Simulation summary

| Crystal | Space group | System | Functional | Remark | Electron affinity [eV] | experiment |
|---|---|---|---|---|---|---|
| ordered Ba0.75Sr0.25TiO3 (110) | I4mm | top layer a half layer of O, then BaSrTi2O2, from the bulk band edges | r²SCAN | - | 3.9 | - |
| Ba2TmCu3O6 | P4/mmm | (102) surface, ending in half a plane of Tm over O, from the bulk band edges | r²SCAN | 4f levels left out | 3.6 | - |
| Co3O6Y (10-1) | C2/m | top layer 3 O, then YCo3, from the bulk band edges | r²SCAN+U | - | 3.0 | - |
| AsB2P (110) | I-42d | top layer AsB2P, then AsB2P, from the bulk band edges | r²SCAN | - | 4.1 | - |
| LaO9Ta3 (100) | C2/m | top layer a half layer of O, then 2 O and Ta, from the bulk band edges | r²SCAN | - | 4.3 | - |
| SrTiO3 (strontium titanate) | Imma | (101) slab, top layer O, then Ti2O2, from the bulk band edges | HSE | - | 3.8 | SrTiO3 (Pm-3m): electron affinity 3.9 eV |
| GdLa15O24 (110) | C2 | top layer La3O4, then LaO2, from the bulk band edges | HSE | - | 0.1 | - |
| Mo3O8Zn2 (11-20) | P6_3mc | top layer O, then a half layer of O and Mo, from the bulk band edges | HSE | - | 3.4 | Mo3O8Zn2 (P63mc): electron affinity 4.4 eV (polycrystalline film, from UPS valence band edge and optical gap) |
| F4LaRb (101) | Pnma | top layer Rb, then F and F, from the bulk band edges | r²SCAN | - | 0.2 | - |
| beta-iron tetraphosphide (001) | C2/c | top layer P, then P and Fe, from the bulk band edges | r²SCAN | - | 4.8 | - |
| ordered In0.25Al0.75P (210) | P-43m | top layer a half layer of Al, then P, Al (out of InAl) and P, from the bulk band edges | r²SCAN | - | 4.1 | - |
| MoO3 (molybdenum trioxide) | Pna2_1 | (110) slab, top layer a half layer of O, then a half layer of O and Mo2O3, from the bulk band edges | HSE | - | 5.7 | MoO3 (Pnma): electron affinity 6.4 eV |